| Crystal | Theory | Result |
|---|---|---|
| CrB-type ThRh(010) | r2SCAN | surface energy per unit area 1.12 J m⁻² |
| Si: silicon with 1 C and 2 In added, and 2 Si removed, structure 56371b | r2SCAN | relative energy (starting structure = 0) -0.52 eV |